{"compound": "underdense amorphous InGaZnO4 of density 4.75 g/cm³", "system": "O atom (bonded to 2 In and 2 Zn; 2.88 Å from the defect) at an O vacancy holding two H (charge 0; as two H on metals; the missing O was bonded to 1 In and 3 Zn; nearest metals Zn at 1.9 Å, In at 2.0 Å, Zn at 2.1 Å, Zn at 2.9 Å and Zn at 3.1 Å)", "method": "HSE06 on r2SCAN geometries", "remark": "such values missed their lab check; a learned potential made the glass", "C_Q(¹⁷O) [MHz]": -3.15}
{"compound": "Ru in the symmetric tilt Σ3(111)/[1-10] GB of fcc Cu", "system": "substituting for Cu on the boundary plane, one solute atom per 0.66 nm²", "method": "r²SCAN", "remark": "this method missed its lab check", "E_seg relative to a substitutional site in bulk Cu (negative if bound) [eV]": 0.06}
{"compound": "gas-phase reaction YCp3(C2H4) → YCp3 + C2H4", "method": "PBE0-D3(BJ)", "remark": "not checked against measurements", "BDE_298 [kJ mol⁻¹]": 17.9, "ΔS of reaction at T = 298 K and p = 1 bar [J/(mol K)]": 132}
{"compound": "gaseous Pd(CO)2", "system": "name: dicarbonylpalladium", "method": "binary-encounter-Bethe (BEB) theory on Hartree-Fock orbitals with an ωB97M-V threshold", "remark": "not checked against measurements; Hartree-Fock's electronic state may differ from DFT's", "total electron-impact ionization cross section at 10 eV [Å²]": 0.208, "total electron-impact ionization cross section at 12 eV [Å²]": 0.660, "total electron-impact ionization cross section at 15 eV [Å²]": 1.68, "total electron-impact ionization cross section at 20 eV [Å²]": 3.40, "total electron-impact ionization cross section at 30 eV [Å²]": 6.58, "total electron-impact ionization cross section at 50 eV [Å²]": 9.55}
{"compound": "single Rh atom on free-standing 1H-MoS2 monolayer with a double O_S substitution at one S column", "method": "HSE06+rVV10 on r2SCAN+rVV10 geometries", "remark": "not checked against measurements", "permeation barrier across the sheet, referenced to the landing site [eV]": 3.19}
{"compound": "gaseous V(OiPr)", "system": "name: isopropoxovanadium", "method": "binary-encounter-Bethe (BEB) theory on Hartree-Fock orbitals with an ωB97M-V threshold", "remark": "not checked against measurements; Hartree-Fock's electronic state may differ from DFT's", "total electron ionization (EI) cross-section maximum [Å²]": 13.4, "electron energy E_max at peak ionization cross section [eV]": 76}
{"compound": "HfF4 in amorphous form", "system": "top Hf atom (originally bonded to 6 F) carrying 1 HCOO (the surface has 1 F fewer), in-plane supercell area: 1.39 nm2", "method": "r2SCAN+rVV10", "remark": "one site of one small amorphous model", "Bader charge q of the hafnium atom [e]": 2.87, "net Bader charge of all ligands [e]": -0.64, "Δz(Hf), outward positive [angstrom]": 0.00, "shortest hafnium–surface bond length [angstrom]": 2.06, "no. of Hf-surface bonds left": 4}
{"compound": "a-Ga-Zn-O (cation ratio Ga:Zn = 1:1)", "system": "O atom (neighbours Ga at 1.86 Å (which has 4 O), Ga at 1.87 Å (4 O), Zn at 2.01 Å (4 O); 2.56 Å from the defect) at interstitial H (charge 0; as H on metal; nearest metals Zn at 1.7 Å, Zn at 2.0 Å, Ga at 3.0 Å, Ga at 3.1 Å and Ga at 3.1 Å)", "method": "HSE06 on r2SCAN geometries", "remark": "a learned potential made the glass; this form is never the stable one in HSE06", "¹⁷O isotropic hyperfine coupling constant [MHz]": -50.7, "¹⁷O hyperfine principal value (smallest in magnitude) [MHz]": -34.5, "¹⁷O hyperfine principal value (intermediate in magnitude) [MHz]": -34.7, "largest-magnitude ¹⁷O A-tensor principal component [MHz]": -82.8}
{"compound": "strontium titanate", "space_group": "#221", "system": "cubic perovskite structure, in tension along [100], other stresses relaxed", "method": "r²SCAN", "remark": "this method missed its lab check; in r2SCAN the structure is unstable, or nearly so, even before it's strained; earlier instabilities weren't tested", "ideal strength in tension (first peak of the true stress vs. strain curve) [GPa]": 24.6}
{"compound": "F-loss channel forming SiF2I⁻ in DEA to gaseous SiF3I", "method": "r2SCAN-D4//ωB97X-D3(BJ)", "remark": "not checked against measurements", "thermochemical threshold at 0 K [eV]": 3.89}
{"compound": "breaking of the silicon-silicon bond in Si(SiH3)(OH)F-SiH3 (a molecular model of silicon) by the F⁻ ion in water", "system": "3 additional explicit H₂O, etchant at 1 mol L⁻¹, associative reaction path", "method": "ωB97M-V/SMD//B3LYP-D4", "remark": "this method missed its lab check; the change with temperature is unreliable", "Δ‡G at 80 °C (greatest increase from the reactants or any preceding local minimum) [kJ mol⁻¹]": 53.9, "lg(k/s⁻¹) per bond from Eyring theory at 80 °C and c(etchant) = 1 mol/L": 4.9}
{"compound": "WC-type molybdenum monocarbide", "system": "relaxed using the r2SCAN functional", "method": "HSE06 + Boltzmann transport with a constant relaxation time", "remark": "the same calculation in r2SCAN missed its lab check on Hall coefficients for a constant mean free path", "normal Hall coefficient at 295 K (low field along a, negative for n-type conduction) [×10⁻¹⁰ m³/C]": 7.04, "ordinary Hall resistivity per unit field ρH/B at 295 K for weak B along c (negative for electron-like conduction) [×10⁻¹⁰ m³/C]": 10.4, "orientation-averaged normal Hall coefficient at 295 K (low field, negative for n-type conduction) [×10⁻¹⁰ m³/C]": 8.16}
{"compound": "3C-silicon carbide", "system": "N_C, +1 charge state, 1 × 10²⁰ defects per cm³, at 300 K within the relaxation time approximation, excluding scattering by free carriers", "method": "PBEsol (partly with r2SCAN force constants) + T-matrix and Boltzmann transport", "remark": "the same calculation in r2SCAN missed its lab check on dopants that give free carriers; the defect's scattering is probably a little low; the change in the bonds probably reaches beyond the atoms calculated", "frequency below which phonons carry 50% of the heat [THz]": 5.2, "phonon mean-free-path threshold below which 50% of heat conduction occurs [nm]": 610}
{"compound": "gas-phase reaction SnMe2Cl2 → SnMeCl2 + Me", "method": "ωB97M-V//PBE0-D3(BJ)", "BDE_298 [kJ mol⁻¹]": 286.9, "ΔrG (298 K, 1 bar) [kJ mol⁻¹]": 239, "ΔrG (500 K, 1 bar) [kJ mol⁻¹]": 205, "ΔrG (700 K, 1 bar) [kJ mol⁻¹]": 171}
{"compound": "gas-phase dissociative ionization e⁻ + SiMe3(NEt2) → SiMe2(NEt2)⁺ + CH3 + 2 e⁻", "method": "PBE0-D3(BJ)//ωB97X-D3(BJ)", "remark": "not checked against measurements", "thermochemical threshold at 0 K [eV]": 9.06}
{"compound": "ZnO, layered hexagonal, buckling suppressed by constraint, Cd dopant on 16.7% of cation sites", "system": "no applied stress, one SQS realization with cell contents Zn40Cd8O48", "method": "LDA", "remark": "not checked against measurements", "energy relative to the wurtzite-type (B4) structure [meV per formula unit]": 117.6}
{"compound": "HfO2", "space_group": "Pca21", "system": "N on O's site, charge 0, spin 1/2, on the O site with 3 Hf at a mean 2.10 Å, about C1 symmetry, nucleus: Hf with 1 N at 2.10 Å and 6 O at 2.11 to 2.24 Å, 2.1 Å from the atom with the most spin", "method": "HSE", "remark": "the electron may be partly the host's own; the isotropic part lacks core polarization", "isotropic hyperfine coupling constant of ¹⁷⁷Hf [MHz]": -25.3, "dipolar ¹⁷⁷Hf hyperfine coupling constant T (A∥ = a_iso + 2T) [MHz]": 0.69}
{"compound": "elementary step CCCHCO* + * → CHCO* + C2* on Mo(110)", "method": "harmonic transition-state theory on RPBE//rev-vdW-DF2", "log10 of the forward rate coefficient in s⁻¹ at 200 °C": 5.7, "log10 of the forward rate coefficient in s⁻¹ at 300 °C": 7.0, "log10 of the forward rate coefficient in s⁻¹ at 400 °C": 7.9, "log10 of the reverse rate constant in s⁻¹ at 300 °C, per site at unit coverages": 0.1}
{"compound": "surface reaction BBB* → B2* + B* on the Al-terminated γ-TiAl(110) surface", "method": "harmonic transition-state theory on RPBE//rev-vdW-DF2", "remark": "the saddle has no imaginary mode on a rigid slab; the surface itself rearranges", "log10 of the forward rate coefficient in s⁻¹ at 200 °C": -0.4, "log10 of the forward rate coefficient in s⁻¹ at 300 °C": 2.0, "log10 of the forward rate coefficient in s⁻¹ at 400 °C": 3.7, "log10 of the reverse rate constant in s⁻¹ at 300 °C, per site at unit coverages": 9.3}
{"compound": "Ru(0001) (clean surface)", "system": "reaction Hhfac → C5HF6O2* + H* (by C-H scission; Hhfac = hexafluoroacetylacetone (enol)), in-plane cell area 1.01 nm², pressure of the gas 10 Pa", "method": "transition-state theory on rev-vdW-DF2//r2SCAN+rVV10", "remark": "this method missed its lab check on sticking probabilities; assumes that the H is carried off", "log10 of the site-normalized net reaction rate in s⁻¹ at 150 °C, with competing channels neglected": 4.2, "log10 of the site-normalized net reaction rate in s⁻¹ at 250 °C, with competing channels neglected": 4.2, "log10 of the site-normalized net reaction rate in s⁻¹ at 350 °C, with competing channels neglected": 4.2, "log10 of the site-normalized net reaction rate in s⁻¹ at 450 °C, with competing channels neglected": 4.1}
{"compound": "monolayer MoS2 + 5.7 F/nm² adsorbed", "system": "removal of one surface atom as MoF6(g), in-plane supercell area: 1.40 nm2", "method": "r2SCAN+rVV10", "remark": "not checked against measurements; a rebuilt layer, which a real surface needn't reach; an upper bound; its electronic state is in doubt", "E_removal (easiest site found, any ligands from the surface) [eV]": -1.04}
{"compound": "MoPt2-type Ni2V", "method": "r2SCAN + Boltzmann transport", "remark": "this method missed its lab check", "a-axis phonon-limited resistivity at 295 K [micro-ohm cm]": 9.44, "electrical resistivity due to phonon scattering at 295 K, current along b [micro-ohm cm]": 13.2, "phonon-limited electrical resistivity along c at 295 K [micro-ohm cm]": 41.8, "direction-averaged phonon-limited resistivity at 295 K [micro-ohm cm]": 14.6}
{"compound": "ZrCl(NH2) → Zr(NH2) + Cl (gas phase)", "method": "CCSD(T)//ωB97X-D3(BJ)", "remark": "not checked against measurements; a ground state's spin is unsure", "bond dissociation energy (BDE) at 0 K [eV]": 5.03}
{"compound": "amorphous SiO2", "system": "one CO molecule", "method": "r2SCAN+rVV10", "remark": "not checked against measurements; a learned potential made the glass", "solution energy E_sol at the lowest-energy site (gas-phase reference, negative = bound, median over 5 simulation cells) [eV]": -0.30, "ΔE_sol with ZPE (most stable site, relative to the free gas, < 0 if bound, median of 5 cells) [eV]": -0.28}